DFT results

According to r2SCAN meta-GGA, the (110) surface of TiNb2Mo (space group F-43m) (4.5 Å film) has a surface energy of 2.25 J/m2.

According to LDA (VWN), a SrCuCo2F8(010) slab (space group Cmmm) (10.8 Å film) (remark: doubtful: it includes the strain energy of another functional's geometry) has a surface energy of 0.36 J/m2.

At the optB86b-vdW level, neutral V$_\text{Y}$ (site 1 of 2) in Y$_2$Sc$_3$InN$_6$ (yttrium scandium indium nitride) (space group Pm, no. 6) (24-site supercell) (remark: doubtful: the moment doesn't fit the electron count, so bands are partly filled on this k-mesh) shows a net spin moment of the cell of 0.615 μB and a largest spin moment on one atom of 0.101 μB.

At the DFT (PBEsol) level, neutral V$_\text{Fe}$ in intermetallic HfFe$_4$Al (space group F$\bar{4}$3m, no. 216) (24-site supercell) shows a mean outward shift of the defect site's first shell of neighbours of -0.025 Å and a largest shift of a host atom of 0.036 Å.

According to r2SCAN+D3(BJ), I substituting for Te (site 1 of 4) in Hf3S2Te4 (space group P3m1) (1 in 16) has a lattice constant a of 3.844 Å, a lattice constant c of 19.57 Å, a mean distance from the doped site to its 3 nearest neighbours of 2.941 Å and a change in volume per atom of -0.280 %.

According to MACE-MPA-0 (machine-learned potential), the (001) surface plane of intermetallic Au$_8$Cu (space group I4/mmm, no. 139) (slab thickness = 3.9 Å) has a surface energy of 0.92 J/m2.

At the r2SCAN meta-GGA level, neutral V$_\text{In}$ (site 1 of 4) in intermetallic MgY$_2$In$_9$ (space group P4/mmm, no. 123) (24-site supercell) shows a density of states within about 0.4 eV of the Fermi level of 0.419 states/eV per atom.

According to SOGGA, the (100) surface plane of Al1 As1 In2 N2 (space group Imm2, no. 44) (slab thickness = 3.7 Å) has an ionization energy of 5.30 eV.

At the PET-OMat-S (machine-learned potential) level, Sc$_2$InGa$_2$N$_5$ (scandium indium gallium nitride) (space group C2/m, no. 12) shows a volume of 11.2 Å³/atom.

At the SevenNet-l3i5 (machine-learned potential) level, Se$_\text{P}$ in In3 N2 P1 (space group Cc, no. 9) (on 1 of 6 sublattice sites) shows a substitution energy of -0.67 eV.

At the r2SCAN+SOC level, neutral Mg$_\text{Ag}$ (site 3 of 3) in intermetallic MgAg$_3$ (space group C2/m, no. 12) (32-atom supercell, Ag-rich conditions) (remark: doubtful: it includes the strain energy of another functional's geometry) shows a defect formation energy of 0.43 eV.

At the rVV10 level, MoBr4 (space group C2/m) shows a net moment of 0.20 μB/atom.

According to DFT (PBEsol), intermetallic Ba$_2$SrCaBi$_2$ (space group P$\bar{4}$m2, no. 115) has a bulk modulus of 25 GPa.

At the TM level, neutral V$_\text{Ti}$ in ZrTiNb$_2$N$_4$ (zirconium titanium niobium nitride) (space group P3m1, no. 156) (32-atom simulation cell, with respect to the elemental phases) (remark: doubtful: it includes the strain energy of another functional's geometry) shows a defect formation energy of 4.14 eV.

At the HSE06 hybrid DFT level, neutral Pd$_\text{Sc}$ in intermetallic Sc$_3$Rh$_2$PdGa$_3$ (space group P31m, no. 157) (27-site supercell) shows a density of states within about 0.4 eV of the Fermi level of 0.447 states/eV per atom.

According to WC, intermetallic Zr$_2$PdZn$_2$ (space group P4/mbm, no. 127) has a density of states within about 0.4 eV of the Fermi level of 0.803 states/eV per atom.

At the HSE06 hybrid DFT level, a neutral O interstitial in Ti2SbS (space group R3m) (52-atom cell) shows a density of states within about 0.4 eV of the Fermi level of 0.517 states/eV per atom.

According to MACE-MPA-0+D3(BJ) (machine-learned potential), Sr$_3$CaZr$_4$O$_{12}$ (strontium calcium zirconium oxide) (space group P$\bar{4}$2m, no. 111) has an energy of formation of -3.47 eV/atom.

According to DFT (PBEsol), the (101) surface plane of intermetallic CaNi$_4$Sn$_2$ (space group I4/mcm, no. 140) (slab thickness = 10.9 Å) has a surface energy of 1.44 J/m2.

At the r2SCAN meta-GGA level, Ir$_\text{Rh}$ in CaYRh$_4$Ge$_4$ (calcium yttrium rhodium germanide) (space group Cmmm, no. 65) (on 1 of 12 sublattice sites) shows a density of states within about 0.4 eV of the Fermi level of 0.409 states/eV per atom.

At the SCAN+rVV10 level, a neutral V-on-P antisite (9-fold site) in VNiP (space group P-62m) (27-atom cell) shows a density of states within about 0.4 eV of the Fermi level of 0.874 states/eV per atom.

At the r2SCAN meta-GGA level, intermetallic BaMgAu$_2$Ga (space group I$\bar{4}$m2, no. 119) shows a lattice constant a of 4.469 Å and a lattice constant c of 12.02 Å.

At the MS1 level, the (110) surface of TaCuZn2 (space group P4/mmm) (7.9 Å film) shows a density of states within about 0.2 eV of the Fermi level of 0.442 states/eV per atom.

According to r2SCAN meta-GGA, cubic RbNiF$_3$ (space group Pm$\bar{3}$m, no. 221) has a lattice constant a of 4.061 Å. As measured, it has a = 4.077 Å (cubic perovskite, metastable high-pressure phase).

According to r2SCAN+rVV10, a 2D sheet of MnNiS$_4$ (manganese nickel sulfide) (space group C2/m, no. 12) (1-layer-thick film) has a mean distance to the nearest neighbour of 2.274 Å, a height between the outermost atoms of 2.578 Å, a lattice constant a of 3.321 Å and a lattice constant b of 5.731 Å.

According to r2SCAN meta-GGA, Ge$_\text{Si}$ in YRe$_4$Si$_2$ (yttrium rhenium silicide) (space group P4$_2$/mnm, no. 136) (on 1 of 8 sublattice sites) has a density of states within about 0.4 eV of the Fermi level of 0.446 states/eV per atom.

According to SG4, Si$_\text{Ge}$ (next to 2 Ge, 5 Hf and 4 Mo) in Hf$_5$Mo$_5$Ge$_6$ (hafnium molybdenum germanide) (space group P321, no. 150) (on 1 of 12 sublattice sites) has a density of states within about 0.4 eV of the Fermi level of 0.672 states/eV per atom.

According to r2SCAN meta-GGA, MgZr2In (space group P4/mmm) has a theoretical band gap of 0.00 eV.

According to PBEsol+SOC, the (001) surface of CoSeS (space group P213) (5.6 Å film) (remark: doubtful: it includes the strain energy of another functional's geometry) has a surface energy of 0.69 J/m2.

According to HSE06 hybrid DFT, the (001) surface of BaMgO2 (space group Pnma) (12.0 Å film) (remark: doubtful: it includes the strain energy of another functional's geometry) has a surface energy of 0.85 J/m2.

At the r2SCAN meta-GGA level, As2 Ba1 Mn1 O8 (space group C2/m, no. 12) (remark: not the ground state) shows an energy of formation of -1.94 eV/atom.

According to DFT-LDA, O$_\text{S}$ in RhBiS$_2$ (rhodium bismuth sulfide) (space group R$\bar{3}$m, no. 166) (on 1 of 14 sublattice sites) has a density of states within about 0.4 eV of the Fermi level of 0.283 states/eV per atom.